| Compound | Symmetry | System | Method | Result |
|---|---|---|---|---|
| TaPo2Te3 | Cmcm | - | vdW-DF-cx | average volume per atom 31 Å^3/atom |
| Cu2Ge3As2Te2 | Pc | wavelength: 1064, thickness: 10 | r2SCAN+rVV10 | b* -4; chroma C* 5; flat-surface solar absorptance 62 %; T_vis (daylight, 10 nm thick film) 49 %; width of the photon-energy interval showing hyperbolic behaviour 1.03 eV; difference in %R between polarizations (λ = 1064 nm) 60 points |